Computed values

bare Si(100) in the p(2×2) buckled-dimer reconstruction, surface Si atom (bonded to 3 Si, and to C of the adsorbate; 0.3 Å below the adsorbate-free surface's top heavy atom) beside reacted AlMe2(OiPr) (split into C4H10AlO (on Si) and CH3 (on Si)), coverage 0.85 × 10¹⁴ cm⁻² by r2SCAN ΔSCF on r2SCAN+rVV10 geometries (remark: its lab check passed, but had no case like this; other products may be lower) => Si 2p3/2 XPS binding energy referred to the vacuum level of the surface before adsorption and calibrated to a single measured peak 104.46 eV, binding energy offset of the silicon 2p3/2 photoemission peak from the substrate's own peak 0.21 eV, initial-state contribution to the substrate-referenced silicon 2p3/2 binding-energy shift 0.01 eV, relaxation contribution to the Si 2p3/2 chemical shift with respect to the substrate peak 0.20 eV
gas-phase dissociation InMe2(OMe) → InMe2 + OCH3 by r2SCAN-D4//ωB97X-D3(BJ) (remark: not checked against measurements) => bond dissociation energy at 0 K 3.15 eV